{"compound": "ZrAl", "space_group": "Cmcm", "system": "Al vacancy", "method": "PBEsol + defect scattering theory", "remark": "not checked against measurements; it's magnetic in only some functionals", "average residual resistivity per at.% over crystal directions, dilute limit [μΩ cm per at.%]": 31.2}
{"compound": "IrAl", "space_group": "Pm-3m", "system": "off-center H on Ir's site", "method": "r2SCAN + defect scattering theory", "remark": "not checked against measurements; spin-orbit coupling would change it", "Δρ0/c in the dilute limit [μΩ cm per at.%]": 8.27}
{"compound": "HfSi2", "space_group": "Cmcm", "system": "interstitial Si", "method": "LAK + defect scattering theory", "remark": "not checked against measurements; another form has nearly the same energy", "average residual resistivity per at.% over crystal directions, dilute limit [μΩ cm per at.%]": 57.1}
{"compound": "cubic cobalt disilicide", "space_group": "Fm3̄m", "system": "interstitial P", "method": "r2SCAN + defect scattering theory", "remark": "not checked against measurements; a host atom left its site as it relaxed", "Δρ0/c in the dilute limit [μΩ cm per at.%]": 13.8}
{"compound": "orthorhombic Al₃Ni", "space_group": "Pnma", "system": "interstitial O", "method": "RPBE + defect scattering theory", "remark": "not checked against measurements", "average residual resistivity per at.% over crystal directions, dilute limit [μΩ cm per at.%]": 25.6}
{"compound": "orthorhombic titanium disilicide", "space_group": "Fddd", "system": "off-center O_Ti, axes labelled so that c > b > a", "method": "RPBE + defect scattering theory", "remark": "not checked against measurements", "average residual resistivity per at.% over crystal directions, dilute limit [μΩ cm per at.%]": 26.8}
{"compound": "Mo", "space_group": "Im-3m", "system": "interstitial Cl", "method": "r2SCAN + defect scattering theory", "Δρ0/c in the dilute limit [μΩ cm per at.%]": 12.3}
{"compound": "NiAl", "space_group": "Pm-3m", "system": "Ag on Ni's site", "method": "PBEsol + defect scattering theory", "remark": "not checked against measurements; may not be converged with the cell's size", "Δρ0/c in the dilute limit [μΩ cm per at.%]": 0.639}
{"compound": "tetragonal Al₃Hf", "space_group": "I4/mmm", "system": "interstitial C, D0₂₂ phase", "method": "PBEsol + defect scattering theory", "remark": "not checked against measurements", "average residual resistivity per at.% over crystal directions, dilute limit [μΩ cm per at.%]": 5.39}
{"compound": "tetragonal Al₃Ru₂", "space_group": "I4/mmm", "system": "Al self-interstitial", "method": "PBEsol + defect scattering theory", "remark": "not checked against measurements; may not be converged with the cell's size; a host atom left its site as it relaxed", "average residual resistivity per at.% over crystal directions, dilute limit [μΩ cm per at.%]": 24.9}
{"compound": "cubic columbium", "space_group": "Im3̄m", "system": "substitutional Ga", "method": "PBEsol + defect scattering theory", "Δρ0/c in the dilute limit [μΩ cm per at.%]": 4.66}
{"compound": "trigonal Al₃Pd₂", "space_group": "P3̄m1", "system": "Al self-interstitial", "method": "r2SCAN + defect scattering theory", "remark": "not checked against measurements", "average residual resistivity per at.% over crystal directions, dilute limit [μΩ cm per at.%]": 4.82, "dilute-limit defect resistivity per at.% for current along a [μΩ cm per at.%]": 3.91, "residual resistivity increase per at.% of defects along [001], dilute limit [μΩ cm per at.%]": 6.63}